DFT results

With DFT (r2SCAN), we obtain for NaMnP [P4/nmm] a rms displacement along one axis at 0 K (Na) of 0.071 Å, a rms displacement along one axis at 0 K (Mn) of 0.045 Å and a rms displacement along one axis at 0 K (P) of 0.051 Å.

With HSE06 + SOC, we obtain for n-type conduction in AlGaInSb3 [Imm2] a highest power factor over relaxation time (300 K) of 14 ×10¹⁰ W/(m K² s), a highest power factor over relaxation time (600 K) of 34 ×10¹⁰ W/(m K² s) and a highest power factor over relaxation time (900 K) of 58 ×10¹⁰ W/(m K² s).

With HSE06 + SOC, we obtain for electrons in LiH2PO4 [Pna21] a highest power factor over relaxation time (300 K) of 3.1 ×10¹⁰ W/(m K² s), a highest power factor over relaxation time (600 K) of 8.7 ×10¹⁰ W/(m K² s) and a highest power factor over relaxation time (900 K) of 16 ×10¹⁰ W/(m K² s).

With r2SCAN+U, we obtain for Y2MnF8 [C2/m] (at 300 K) a frequency below which heat is carried in 100 nm grains (50%) of 87 cm-1 and a frequency below which heat is carried in 100 nm grains (90%) of 252 cm-1.

With DFT (r2SCAN), we obtain for GaZn2CuSe4 [R3m] a mean on site force constant (Cu) of 79 N/m, a mean on site force constant (Zn) of 95 N/m, a mean on site force constant (Ga) of 112 N/m and a mean on site force constant (Se) of 121 N/m.

Calculations on Ba3GaB3O9 [R-3] (calculated at 600 K) with DFT (r2SCAN) yield a cubic forces at classical thermal displacements percent of harmonic of 20, a four phonon percent of heat carrying phonons scattering of 9 and a tunnelling percent of conductivity of 26.

Calculations on monoclinic dysprosia with DFT (r2SCAN) yield a mean linear thermal expansion (100 K) of 3.5 ppm/K, a mean linear thermal expansion (200 K) of 6.5 ppm/K, a mean linear thermal expansion (300 K) of 7.8 ppm/K, a mean linear thermal expansion (400 K) of 8.5 ppm/K, a mean linear thermal expansion (500 K) of 8.8 ppm/K and a mean linear thermal expansion (700 K) of 9.2 ppm/K. Experiment gives Dy2O3 (Ia-3) a linear thermal expansion coefficient of 8.3 10⁻⁶/K (300 to 1113 K).

Calculations on CdTbCsTe3 [Cmcm] with r2SCAN and r2SCAN+rVV10 yield a highest polar longitudinal frequency of 173 cm-1.

With DFT (r2SCAN), we obtain for RuTaAs [F-43m] a nearest neighbours (Ru–As) of 2.57 Å and a nearest neighbours (Ta–Ru) of 2.57 Å.

Calculations on holes in YScO3 [P63/mmc] with HSE06 + SOC yield a Seebeck coefficient at 900 K (doping 1e+18 per cm³) of 817 μV/K, a Seebeck coefficient at 900 K (doping 1e+19 per cm³) of 619 μV/K, a Seebeck coefficient at 900 K (doping 1e+20 per cm³) of 422 μV/K and a Seebeck coefficient at 900 K (doping 1e+21 per cm³) of 233 μV/K.

Calculations on Sn2Mg3Ba [C2/m] (calculated at 300 K) with DFT (r2SCAN) (remark: metallic, and in good metals electrons carry most of the heat; the lattice part leaves out scattering by electrons, so may be too high) yield a lattice thermal conductivity (a) of 1.9 W/(m K), a lattice thermal conductivity (b) of 2.5 W/(m K) and a lattice thermal conductivity (c) of 1.6 W/(m K).

With DFT (r2SCAN), we obtain for Sn2Rh [Cmce] (remark: without LO-TO splitting) a highest zone-center phonon frequency of 205 cm⁻¹.

With r2SCAN+rVV10, we obtain for MnLaBa2Se5 [Cmc21] (calculated at 300 K) a lattice thermal conductivity (a) of 2.0 W/(m K), a lattice thermal conductivity (b) of 0.50 W/(m K) and a lattice thermal conductivity (c) of 0.72 W/(m K).

With DFT (r2SCAN), we obtain for spinel cadmium indate [Fd-3m] a rms displacement along one axis at 0 K (Cd) of 0.038 Å, a rms displacement along one axis at 0 K (In) of 0.033 Å and a rms displacement along one axis at 0 K (O) of 0.054 Å.

Calculations on V2P3O12 [P-1] with r2SCAN+U yield a mean phonon frequency (V) of 338 cm-1, a mean phonon frequency (P) of 624 cm-1 and a mean phonon frequency (O) of 507 cm-1.

Calculations on In3CuP2Te2 [P-4m2] with r2SCAN+rVV10 and r2SCAN yield a strongest infrared line of 296 cm-1, a strongest infrared line's intensity of 1236 km/mol, a total infrared intensity of 2156 km/mol and a highest polar longitudinal frequency of 320 cm-1.

Calculations on nickel dicyanamide [P42/mnm] with r2SCAN and HSE06 yield a strongest infrared line of 2274 cm-1, a strongest infrared line's intensity of 4291 km/mol, a total infrared intensity of 6137 km/mol and a highest polar longitudinal frequency of 2353 cm-1.

With r2SCAN+U, we obtain for the P 2p3/2 photoelectron line of manganese(III) phosphate [Pnma] a binding energy from the valence band top of 132.97 eV.

Calculations on Hf2ON2 [I4/mmm] (calculated at 600 K) with DFT (r2SCAN) yield a lattice thermal conductivity (a) of 14 W/(m K), a lattice thermal conductivity (b) of 14 W/(m K) and a lattice thermal conductivity (c) of 8.4 W/(m K).

With r2SCAN+rVV10, we obtain for BiAgSrSe3 [P21/m] a vibrational free energy (50 K) of 18 meV/atom, a vibrational free energy (100 K) of 10 meV/atom, a vibrational free energy (200 K) of -19 meV/atom, a vibrational free energy (298 K) of -60 meV/atom, a vibrational free energy (600 K) of -231 meV/atom and a vibrational free energy (1000 K) of -518 meV/atom.

With DFT (r2SCAN), we obtain for Ag2Pd3S [P4132] a vibrational free energy (50 K) of 25 meV/atom, a vibrational free energy (100 K) of 18 meV/atom, a vibrational free energy (200 K) of -9 meV/atom, a vibrational free energy (298 K) of -46 meV/atom, a vibrational free energy (600 K) of -205 meV/atom and a vibrational free energy (1000 K) of -474 meV/atom.

With r2SCAN+U and HSE06, we obtain for Mn2SiP4O14 [C2/c] an electronic permittivity of 2.55, an ionic permittivity of 3.71, a refractive index of 1.60, a birefringence of 0.015, a reflectance below the gap of 0.053 and an electronic polarisability of 21.4 Å³ per formula unit.

Calculations on n-type conduction in In4IrSr [Pmma] with r2SCAN + SOC (remark: The undoped crystal's own electrons and holes change the coefficient by 10 μV/K or more up to 10²¹ per cm³ at 300 K, up to 10²¹ at 600 K and up to 10²¹ at 900 K, and the second set's often at heavier doping and lower temperature too. Those values, of which some even have their sign reversed, hang on the overlap, and on giving electrons and holes the same relaxation time. HSE06 gives these bands no gap) yield a Seebeck coefficient at 900 K (doping 1e+18 per cm³) of 6 μV/K, a Seebeck coefficient at 900 K (doping 1e+19 per cm³) of 6 μV/K, a Seebeck coefficient at 900 K (doping 1e+20 per cm³) of 6 μV/K and a Seebeck coefficient at 900 K (doping 1e+21 per cm³) of 8 μV/K.

Calculations on mobile holes (h⁺) in SnAgEr [P63mc] with r2SCAN + SOC (remark: The undoped crystal's own electrons and holes change the coefficient by 10 μV/K or more up to 10²⁰ per cm³ at 300 K, up to 10²⁰ at 600 K and up to 10²¹ at 900 K, and the second set's often at heavier doping and lower temperature too. Those values, of which some even have their sign reversed, hang on the overlap, and on giving electrons and holes the same relaxation time. r2SCAN can close a real gap. In the DFT code and without spin-orbit coupling, HSE06 gives these bands no gap) yield a Seebeck coefficient at 300 K (doping 1e+18 per cm³) of -14 μV/K, a Seebeck coefficient at 300 K (doping 1e+19 per cm³) of -14 μV/K, a Seebeck coefficient at 300 K (doping 1e+20 per cm³) of -14 μV/K and a Seebeck coefficient at 300 K (doping 1e+21 per cm³) of 7 μV/K.